First-principles data

an O vacancy near the interface of GeO2 on Ge(001), 0.4 Å into the amorphous GeO2 from interface 1
functional: TASK
remark: one site in one model; shallow levels aren't counted
thermodynamically stable charge state across the entire band gap of Ge: 0.00 e